r²SCAN on r²SCAN+rVV10 geometries gives a free-standing (101) slab of polar orthorhombic (Pca21) HfO2 with 8 cation layers (polar axis [001], HCl-covered surfaces (1 HCl/36 Å² each)) (remark: not checked against measurements) a polymorph energy of the bulk from which the slab was cut, measured from the monoclinic (P21/c) bulk of 61.7 meV per cation.

scalar-relativistic Hartree-Fock gives the germanium–strontium neutral-atom pair in isolation (energies in the center-of-mass system, classical scattering by the repulsive branch of the lowest state identified) (remark: not checked against measurements) a cross section for momentum transfer at an energy of 100 eV of 4.54 Å², a cross section for momentum transfer at an energy of 300 eV of 2.69 Å², a cross section for momentum transfer at an energy of 1000 eV of 1.44 Å² and a cross section for momentum transfer at an energy of 3000 eV of 0.758 Å².

rev-vdW-DF2 on r²SCAN+rVV10 geometries predicts that one triplet O2 molecule in amorphous SiO2 (low density) (remark: not checked against measurements; the glass is a bond-switching model; the search can miss sites where the gas takes an electron or reacts) has a ΔE_sol (free gas → lowest-energy site, negative if exothermic, median over 5 cells) of -0.22 eV.

DD-RSH-CAM predicts that Au in an interstitial position in wurtzite ZnO (space group P63mc) (remark: a lower state may be missing; a further charge may be stable; this method missed its lab check) has a highest stable charge state of 3 e and a lowest charge state that is stable of 0.00 e.

r²SCAN + defect scattering theory gives antisite Al on the Ni sublattice in Ni5Al3 (space group Cmmm) (the Ni 4h position (a < b)) (remark: not checked against measurements) an isotropic average of the dilute-limit defect resistivity per at.% of 24.5 μΩ cm per at.%, an a-axis residual resistivity per atomic percent in the dilute limit of 17.1 μΩ cm per at.%, a b-axis residual resistivity per atomic percent in the dilute limit of 36.7 μΩ cm per at.% and a dilute-limit defect resistivity per at.% for current along c of 19.7 μΩ cm per at.%.

HSE06 hybrid DFT predicts that a S dopant on an O site in InGaZnO4 (space group P2/m) (with an ordered cation distribution, O site with local environment 2 Ga + 2 Zn, mean neighbour distance 2.03 Å, net spin moment 0 μB when the charge is +2 and 1 μB when it is +1, in a metastable geometry when it is +2) (remark: one charge is never the lowest (negative U); a lower electronic state was found; one vibration describes it poorly; such barriers missed their lab check, and real ones can be far lower) has a hole capture barrier Eb (classical, CCD, initial charge state q = +1) of 0.39 eV.

DFT (PBEsol) predicts that diffusion of the Si vacancy along the coincidence interface of tetragonal MoSi2(110) with β-Si3N4(0001) (periodic interface cell with 3:1 surface cells, 29.9° between the lattices, Si3N4 strain 3.1% × 2.8%) (remark: the same calculation in r2SCAN missed its lab check; an idealized interface) has a [-111] migration barrier of 1.05 eV, an in-plane hopping barrier perpendicular to [-111] of 1.05 eV, a migration barrier along the easiest direction, referenced to bulk of 0.47 eV and a migration barrier in the easiest direction minus the bulk's, plus the segregation energy of -0.02 eV.

transition-state theory on rev-vdW-DF2//r²SCAN+rVV10 predicts that (2,4-dimethylpentadienyl)(ethylcyclopentadienyl)ruthenium adsorbed on bare TiN(100) surface (1.16 nm² surface unit cell, gas-phase pressure of 10 Pa) (remark: not checked against measurements) has a base-10 logarithm of the equilibrium fractional coverage of the intact adsorbate at 250 °C, without reactions of -5.5.

ωB97M-V//ωB97X-D3(BJ) gives gaseous Cu(OH) (name: hydroxocopper) a copper 4s content of the orbital containing the added electron in the relaxed negative ion of 70 %, an oxygen 2p content of the orbital containing the added electron in the relaxed negative ion of 9 %, a copper 3d content of the orbital containing the added electron in the relaxed negative ion of 5 %, a portion of the geometry-optimised anion's extra-electron orbital falling outside the shells occupied in the free atoms of 15 % and an excess-electron orbital RMS radius (optimised anion) of 2.3 angstrom.

HSE06 hybrid DFT gives a substitutional Fe dopant in c-Si (charge 0, spin 2, about Cs symmetry, nucleus: Si with 3 Si at 2.33 to 2.37 Å and 1 Fe at 2.39 Å, 2.39 Å from the atom with the most spin, mean of 2 alike) a net spin within the atom's Voronoi cell of 0.069 electrons, an atomic s spin population ρs (PAW sphere) of 0.002 electrons, a net p-electron spin within the atom's projector augmented-wave sphere of 0.007 electrons and a d-orbital spin population in the atom's PAW sphere of 0.004 electrons.

r²SCAN-D4/SMD//B3LYP-D4 predicts that the aqueous cleavage of the Si-Sn bond of SiF3-SnH3 (a cluster model of SiGeSn) by HF (3 further explicit waters, etchant at 1 mol/L, associative path) (remark: this method missed its lab check) has a ΔG‡(25 °C, largest rise from reactants or any earlier minimum) of 43.5 kJ/mol and a common logarithm of the transition-state theory (TST) rate per bond per second in 1 molar etchant at 25 °C of 5.2.

PBE0-D3(BJ)/SMD//B3LYP-D4 gives the reaction Si(SiH3)2(OH)-SiH3 + HF (Si-Si cleavage, aqueous, Si cluster model) (with 4 extra explicit water molecules and 1 M etchant, via an associative route) (remark: this method missed its lab check) a free energy of the pre-reaction complex with respect to the isolated reactants at 25 °C of 19.8 kJ/mol, a ΔG‡(TS1) vs. separated reactants (Si–F formation, 25 °C) of 71.5 kJ/mol, a ΔG for forming the first intermediate, an adduct, from the separate reactants at 25 °C of 63.8 kJ/mol, a free energy of the second transition state (Si–Si bond breaking) with respect to the isolated reactants at 25 °C of 94.5 kJ/mol, a Gibbs free energy of the second intermediate (bond cleaved, new group on the central atom) relative to the separated reactants at 25 °C of 83.6 kJ/mol and a Gibbs free energy change at 25 °C from the isolated reactants to the third transition state (transfer of hydrogen) of 83.4 kJ/mol.

r2SCAN meta-GGA predicts that an O atom (bonded to 1 Ga and 2 Zn; 3.72 Å from the defect) at interstitial H (charge -1; as H on metal; nearest metals Zn at 1.6 Å, Zn at 1.7 Å, Zn at 3.2 Å, Zn at 3.2 Å and Zn at 3.2 Å) in amorphous Ga-Zn oxide (Ga:Zn = 1:5) (remark: not checked against measurements; a learned potential made the glass; usually not the lowest form at this charge; without the cell's charged background, about 0.2 eV higher per unit of positive charge; with the core hole its sign may differ) has an initial-state O 1s core-level shift (CLS) from the mean O binding energy in the defect-free film of -0.15 eV and an O 1s BE shift (initial state only, same atom, defective minus pristine) of -0.03 eV.

LAK predicts that CaCu5 (space group P6/mmm) (cell and coordinates from the r²SCAN meta-GGA) has a (ρ₀λ)_a, constant mean free path of 12.1 ×10⁻¹⁶ Ω m², a c-axis ρ₀λ figure of merit in the constant-mean-free-path approximation of 6.74 ×10⁻¹⁶ Ω m² and a resistivity times electron mean free path (same λ for all states, from the directional mean of the conductivity) of 9.58 ×10⁻¹⁶ Ω m².

scalar-relativistic LDA gives the helium–bismuth neutral-atom pair in isolation (lowest state found, referenced to the free atoms) (remark: not checked against measurements; lacks spin-orbit coupling, which matters here) an interatomic potential energy U(r) at r = 1.2 Å of 12.05 eV, an interatomic potential energy U(r) at r = 1.3 Å of 8.021 eV, an interatomic potential energy U(r) at r = 1.4 Å of 5.434 eV, an interatomic potential energy U(r) at r = 1.5 Å of 3.776 eV, an interatomic potential energy U(r) at r = 1.6 Å of 2.717 eV and an interatomic potential energy U(r) at r = 1.8 Å of 1.633 eV.

HSE06 hybrid DFT gives a P dopant on a Hf site in HfZrO4 (space group P-1) (atomically ordered alloy) a shortest P–O bond length, q = +1 of 1.52 angstrom, a magnitude of the P displacement from its lattice site for defect charge +1 of 0.68 angstrom, a shortest P–O bond length, q = -1 of 1.63 angstrom and a magnitude of the P displacement from its lattice site for defect charge -1 of 0.60 angstrom.

DD-r²SCAN predicts that a defect pair of a vacancy on the In sublattice and H in an interstitial position in bixbyite In2O3 (space group Ia-3) (ground-state configuration in each charge state) (remark: not checked against measurements) has a lowest principal value of the defect elastic dipole, q = -2, Fermi energy at the valence-band maximum (expansion positive) of -0.4 eV, an intermediate principal value of the elastic dipole tensor (positive = expansive) for charge state -2, Fermi level at the VBM of 5.1 eV and a largest principal elastic dipole component, q = -2, Fermi level referenced to and set at the VBM (positive sign for lattice dilation) of 5.7 eV.

HSE06 on r²SCAN geometries gives an In atom (bonded to 6 O; 3.75 Å from the defect) at an O vacancy holding two H (charge +2; as one H on metal and a hydroxyl; the missing O was bonded to 1 In and 3 Zn; nearest metals Zn at 2.0 Å, Zn at 2.0 Å, In at 2.1 Å, Zn at 2.4 Å and Zn at 3.6 Å) in a-InGaZnO (In:Ga:Zn = 1:1:2) (remark: such values missed their lab check, which had only other elements; a learned potential made the glass) a ¹¹⁵In quadrupolar coupling constant C_Q of -290 MHz.

transition-state theory on HSE06-D3(BJ)//r²SCAN+rVV10 predicts that the reaction Ga(CH3)3(g) → Ga(CH3)2* + CH3* (dissociative adsorption) at the two atoms of one dimer (bare As and bare As) on clean GaAs(001) with the β2(2×4) reconstruction (top dimer, 2.55 nm² surface cell) (remark: r2SCAN+rVV10 missed its lab check on barriers; a barrierless path may exist) has a common logarithm of the barrier-crossing frequency per free site, in s⁻¹, from the gas at 1 Torr and 400 °C of -4.3, a common logarithm of the barrier-crossing frequency per free site, in s⁻¹, from the gas at 1 Torr and 550 °C of -3.3, a common logarithm of the barrier-crossing frequency per free site, in s⁻¹, from the gas at 1 Torr and 700 °C of -2.6, a log10 of the rate constant in s⁻¹ from the adsorbed state at 400 °C of 2.4, a log10 of the rate constant in s⁻¹ from the adsorbed state at 550 °C of 4.3 and a log10 of the rate constant in s⁻¹ from the adsorbed state at 700 °C of 5.6.

HSE06 hybrid DFT gives the N-for-O substitution in amorphous Ga-Zn oxide with 2 Ga to every 1 Zn (on a threefold-coordinated O site with Ga neighbors at 1.86, 1.92 and 2.02 Å in the pristine host) (remark: a learned potential made the glass; not checked against measurements, and a related check on crystals missed; a single hole may be bound too weakly; one site in one model; includes a lasting rearrangement of the glass) a transition level ε(+1/0) measured down from the CBM of 1.57 eV and a transition level ε(+1/0) measured from the VBM of 1.17 eV.

HSE06-D3(BJ)//r²SCAN+rVV10 with a CCSD(T) cluster correction predicts that the reaction H* + H* → H2(g) (recombinative desorption) at the two atoms of one dimer (Si-H and Si-H) on H/Si(001)-(2×1) with one subsurface C atom under the active site (2.36 nm² slab cell) (remark: r2SCAN+rVV10 missed its lab check on barriers) has a barrier height of 2.86 eV and a reverse activation barrier measured from the adsorbed final state of 0.66 eV.

r²SCAN+rVV10 gives antipolar orthorhombic (Pbca) HfO2 with Sm on 12.5% of the cation sites and compensating vacancies on 3.12% of the O sites (stress-free, one quasi-random Hf28Sm4O62 cell) (remark: not checked against measurements) an energy relative to the polar orthorhombic Pca2_1 phase of -5.6 meV per formula unit.

r²SCAN+rVV10//rev-vdW-DF2 gives *Ru(CH2CHCHCH2) → *Ru(CH2CHCHCH) + *H over Ru(0001) (remark: the same calculation in rev-vdW-DF2 missed its lab check) an activation energy from the adsorbed reactant of 0.37 eV.

RPBE//rev-vdW-DF2 gives the reaction SiCl3F* → SiCl2F* + Cl* on Si-terminated NbSi2(10-12) (remark: not checked against measurements) a reaction energy with each species adsorbed separately of -0.54 eV.